DFT results

HSE06 gives TaWNb2C4 [Pmm2] (remark: doubtful: it includes the strain energy of another functional's geometry) an E_f of -0.2 eV/atom.
r²SCAN+rVV10 predicts that Cu2SnSeTe2 [Cmc21] has an atomic volume of 26 Å^3/atom.
LDA predicts that Ba2LuPO6 [Fm-3m] has a frequency of the lowest Γ-point optical mode (negative values denote imaginary frequencies) of 141.7 cm^-1.
CAM-B3LYP gives InGa2BSb3P [Cm] an atomic volume of 25 Å^3/atom.
r²SCAN+SOC predicts that TaRh3Zn2 [P4/mmm] has an atomic volume of 14 Å^3/atom.
rVV10 predicts that Bi4As2Se3 [P-3m1] (-1% uniaxial strain along [1-100]) (remark: without LO-TO splitting) has a highest-frequency Γ mode without LO–TO splitting of 165 cm^-1.
PBEsol predicts that KNaHfF6 [P312] (remark: without LO-TO splitting) has a highest-frequency Γ mode without LO–TO splitting of 573 cm^-1.
PET-OMat-S (machine-learned potential) predicts that WSiGe [P3212] (on the lattice of TaSiGe) has a frequency of the lowest Γ-point optical mode (negative values denote imaginary frequencies) of 97.19 cm^-1.
optPBE-vdW gives Sc2Co3Ga [R-3m] (at 10 GPa) an atomic volume of 13 Å^3/atom.
r²SCAN+rVV10 gives MnSeF [P3m1] a unit cell dimension a of 3.376 angstrom, a length of lattice vector c of 5.303 angstrom, a theoretical density of 4.850 g/cm³ and a mean nearest-neighbour distance of 2.275 angstrom.
PBEsol gives Hf5Pt3 [P-4m2] (on the lattice of Ti5Pt3) (remark: doubtful) a DOS near EF (about ±0.2 eV) of 0.566 states/eV per atom.
HSE06 gives Mn [R-3m] (at 5 GPa) (remark: doubtful: the cells may differ in a second way, such as a distortion that only some of them made, so their differences needn't come from the stated change) a DOS near EF (about ±0.2 eV) of 0.839 states/eV per atom and an avg. Fermi velocity vF of 3.783 10⁵ m/s.